RPA+ on r2SCAN's orbitals predicts that Hᵢ migration in cuprite red copper oxide (charge state +1) (remark: r2SCAN's gap at that k-point is only 0.33 eV in one structure, and the RPA is unsure at small gaps; this method missed its lab check) has a migration barrier (in all three dimensions) of 0.24 eV.
r2SCAN with HSE06 band edges gives N_As in monoclinic BeAs₂ [C2/c, no. 15] (Wyckoff site 8f, x = 0.17, y = 0.06, z = 0.93, optimal growth conditions for forming this defect) a formation energy with Fermi level in mid gap of 2.96 eV.
r2SCAN gives rhombohedral Cr₃ScMg₂S₈(011̄2) surface [R3̄m, no. 166] (outermost layer half a plane of Mg, subsurface 2 S, from the bulk band edges) an ionization energy of 5.85 eV.
r2SCAN+rVV10 with HSE06 band edges gives Li_Cd in rhombohedral Cd₄MgS₅ [R3m, no. 160] (on the 3a site, fractional coordinates 0, 0, 0.8) a unpaired electrons (charge +1) of 0.00, a unpaired electrons (charge 0) of 1 and a unpaired electrons (charge -1) of 0.00.
r2SCAN gives Pdᵢ migration in bulk 2H-tungsten(IV) sulfide [P6₃/mmc, no. 194] (charge state 0) a migration barrier (within the (0 0 1) plane) of 0.60 eV.
HSE06 gives a (001) slab of monoclinic ditin trisulfide (Sn₂S₃) [P2₁/m, no. 11] (outermost layer Sn, subsurface S, from the bulk band edges) an electron affinity of 4.19 eV. When Sn2S3 (Pnma) is measured, the electron affinity is 3.56 eV (single crystal, 300 K, XPS and IPES).
r2SCAN+rVV10 gives triclinic SnAuF₆(212) surface [P1̄, no. 2] (outermost layer F, subsurface 2 F) a moment within spheres of topmost atoms (Au) of 0.00 μB.
r2SCAN+rVV10 with HSE06 band edges predicts that O_Cl in orthorhombic AgCsCl₂ (4c site (0, 0.72, 0.25), most favorable growth conditions for this defect) (remark: further charges may be stable) has a formation energy with Fermi level in mid gap of 1.16 eV.
r2SCAN+U predicts that tetragonal NiMgO₂ [I4₁/amd, no. 141] has an energy above hull of 0.0 meV/atom and a density of 5.19 g/cm³.
HSE06 predicts that a vanadium-on-lanthanum antisite in monoclinic lanthanum orthovanadate (LaVO₄) [P2₁/c, no. 14] (remark: further charges may be stable) has a transition level above valence band (+3/+2) of 0.30 eV, a transition level below conduction band (+3/+2) of 4.85 eV, a transition level above valence band (+2/0) of 2.25 eV, a transition level below conduction band (+2/0) of 2.90 eV, a transition level above valence band (0/-1) of 3.52 eV and a transition level below conduction band (0/-1) of 1.63 eV.
r2SCAN with HSE06 band edges gives Baᵢ in barium tetragermanate-type BaSi₄O₉ [P321, no. 150] (remark: further charges may be stable) a unpaired electrons (charge +2) of 0.00, a unpaired electrons (charge +1) of 1 and a unpaired electrons (charge 0) of 0.00.
r2SCAN gives the (10-10) surface of Yb2Sn [P63/mmc] (ending in YbSn over 2 Yb) an outer atoms move out from slab middle (Yb) of 0.19 Å and an outer atoms move out from slab middle (Sn) of -0.11 Å.
r2SCAN with HSE06 band edges predicts that Mg_Cu in tetragonal lanthanum copper oxyselenide (LaCuOSe) [P4/nmm, no. 129] (growth conditions giving the lowest defect formation energy) (remark: further charges may be stable) has a formation energy with Fermi level in mid gap of 1.82 eV.
HSE06 predicts that P_S in rhombohedral AuYS₂ [R3̄m, no. 166] has a transition level above valence band (+1/0) of 0.37 eV, a transition level below conduction band (+1/0) of 2.39 eV, a transition level above valence band (0/-1) of 0.96 eV and a transition level below conduction band (0/-1) of 1.80 eV.
r2SCAN gives C_Si-C_Si in zinc-blende SiGe [F4̄3m, no. 216] (ordered arrangement of the alloy atoms) (remark: C_Si–C_Si can rearrange into a lower defect; C_Si(0) can rearrange into a lower defect) a binding energy (positive if they attract) (C_Si(0) + C_Si(0) → C_Si–C_Si(0)) of -0.16 eV.
r2SCAN predicts that monoclinic V₄CuO₁₁(010) surface [Cm, no. 8] (outermost layer V4CuO11, subsurface V4CuO11) has a filled surface states above valence top of 0.41 eV and a tensile surface stress averaged over directions of 0.0 N/m.
r2SCAN predicts that neutral V_O in perovskite cupric selenite [Pnma, no. 62] (8d site (0.21, 0.07, 0.58), O-rich conditions) has a unrelaxed formation energy of 2.53 eV and a change of net moment of -2 μB.
r2SCAN predicts that rhombohedral BaTi₄P₆O₂₄(101̄4) surface [R3̄, no. 148] (outermost layer Ti₂O₄, subsurface O) has a surface energy of 0.93 J/m².
PBE0 predicts that Y_Hf-Y_Hf in monoclinic hafnium zirconate (HfZrO₄) [Pc, no. 7] (ordered arrangement of the alloy atoms) (remark: the host may rearrange around Y_Hf–Y_Hf(+1); the host may rearrange around Y_Hf(+1)) has a binding energy (positive if they attract) (Y_Hf(0) + Y_Hf(+1) → Y_Hf–Y_Hf(+1)) of 0.23 eV.
r2SCAN with HSE06 band edges predicts that C_N in monoclinic Hf₃O₃N₂ [Cm, no. 8] (2a site at x = 0.62, y = 0, z = 0.69, growth conditions giving the lowest defect formation energy) (remark: further charges may be stable) has a formation energy with Fermi level in mid gap of 2.23 eV.
r2SCAN predicts that DyRhBi [P-62m] has a states at Fermi level with spin-orbit coupling of 0.49 per eV per atom.
r2SCAN gives Ir and Ru on each other's sites in orthorhombic IrRuO₄ [Cmmm, no. 65] (charge: 0) an energy to exchange two nearby atoms of 0.09 eV.
r2SCAN with HSE06 band edges gives Be_B in rhombohedral Sr₇HfB₆O₁₈ [R3̄, no. 148] (growth conditions giving the lowest defect formation energy) a formation energy with Fermi level in mid gap of 0.85 eV.
r2SCAN with HSE06 band edges gives Liᵢ in ferroelectric lithium metaniobate [R3c, no. 161] (remark: further charges may be stable) a unpaired electrons (charge +1) of 0.00 and a unpaired electrons (charge 0) of 1.